DFT results

## ordered Hg0.5Zn0.5Se0.5Te0.5 (space group P3m1, no. 156)
DFT-PBE results
remark: doubtful
second-order elastic constant C44: 15.60 GPa
Voigt-Reuss-Hill Poisson ratio ν_VRH: 0.342
speed of sound (longitudinal, polycrystalline): 3.176 km s⁻¹
isotropic aggregate VS: 1.556 km s⁻¹
θD from the mean sound velocity: 168.4 K

## Cd2SSe, sheet
DFT (LDA) results
remark: doubtful
ionization potential: 5.1 eV